Computed values

## missing O atom near the interface of a Si$_4$O$_5$N$_2$ film on Si(001), 1.9 Å into the amorphous Si4O5N2 from interface 1, total charge 0, reaction: Si-Si + HF → Si-F + H-Si
r2SCAN results
remark: one path at one site in one model; not checked against measurements
E$_{IS}$ relative to neutral site + HF(g): 0.27 eV
E$_{TS}$ − E(site⁰) − E(HF, gas): 0.88 eV
energy of the reaction-path end point relative to the neutral site and HF at infinite separation: -1.33 eV

## a regular Hf-O bond near the interface of orthorhombic Hf0.5Zr0.5O2(100) on amorphous SiO2, 0.2 Å into the orthorhombic Hf0.5Zr0.5O2 from interface 1, total charge 0, reaction: among the atoms of Hf-O + HF, a step that breaks Zr-O, Hf-O, Hf-O, Hf-O, Si-O and F-H and forms Zr-O, Hf-O, Hf-O, Si-F and O-H
HISS results
remark: one path at one site in one model; an end point may not be fully relaxed; not checked against measurements
E$_{IS}$ relative to neutral site + HF(g): -0.33 eV

## regular Si-Si bond near the SiO$_2$/relaxed Si$_{0.5}$Ge$_{0.5}$(001) interface, 0.7 Å into the Si0.5Ge0.5 from interface 2, total charge 0, reaction: Si-Si + HF → Si-F + H-Si
r2SCAN+rVV10 results
remark: one path at one site in one model; not checked against measurements
E$_{IS}$ relative to neutral site + HF(g): -0.18 eV
E$_{TS}$ − E(site⁰) − E(HF, gas): 1.32 eV
energy of the reaction-path end point relative to the neutral site and HF at infinite separation: -0.39 eV

## oxygen monovacancy in the near-interface region of HfO$_2$/SiO$_2$ on (001) Si$_{0.75}$Ge$_{0.25}$ under Si-matched in-plane strain, 1.2 Å into the amorphous SiO2 from interface 1, the upper (001) face of Si0.75Ge0.25 against SiO2, total charge 0, reaction: Si-Si + HF → Si-F + H-Si
HISS results
remark: one path at one site in one model; may include a change elsewhere in the stack; not checked against measurements
E$_{IS}$ relative to neutral site + HF(g): -0.17 eV
E$_{TS}$ − E(site⁰) − E(HF, gas): 0.78 eV
energy of the reaction-path end point relative to the neutral site and HF at infinite separation: -3.04 eV

## regular Si-O bond near the HfSiO$_4$/Si(001) interface, 0.1 Å into the Si from interface 1, the upper (001) face of Si against HfSiO4, total charge 0, reaction: Si-O + HF → Si-F + H-O
RPBE results
remark: one path at one site in one model; not checked against measurements
E$_{IS}$ relative to neutral site + HF(g): 0.20 eV

## regular Hf–O bond near the HfO$_2$/Ge(001) interface, 1.8 Å into the amorphous HfO2 from interface 1, the upper (001) face of Ge against HfO2, total charge 0, reaction: among the atoms of Hf-O + HF, a step that breaks O-Hf, O-Hf, O-Hf, O-Hf, Hf-O and O-H and forms O-Hf and O-H
HSE06 results
remark: one path at one site in one model; not checked against measurements
E$_{IS}$ relative to neutral site + HF(g): -1.38 eV
energy of the reaction-path end point relative to the neutral site and HF at infinite separation: -1.98 eV

## regular Al-O bond near the interface of amorphous Al$_2$O$_3$ on SnO(001), 0.4 Å into the amorphous Al2O3 from interface 1, total charge 0, reaction: Al-O + HF → Al-F + H-O
HISS results
remark: one path at one site in one model; the bonds that change differ from those named; an end point may not be fully relaxed; may include a change elsewhere in the stack; the path dips below its start; not checked against measurements
E$_{IS}$ relative to neutral site + HF(g): 0.25 eV

## oxygen vacancy near the interface of nitridation-treated SiO$_2$ on the polar surfaces of 4H-SiC, 2.1 Å into the amorphous SiO2 from interface 1, the Si face, (0001), of 4H-SiC against nitrided SiO2, total charge 0, reaction: Si-Si + HF → Si-F + H-Si
HSE06 results
remark: one path at one site in one model; an end point may not be fully relaxed; not checked against measurements
E$_{IS}$ relative to neutral site + HF(g): -0.25 eV
E$_{TS}$ − E(site⁰) − E(HF, gas): 0.72 eV
energy of the reaction-path end point relative to the neutral site and HF at infinite separation: -2.59 eV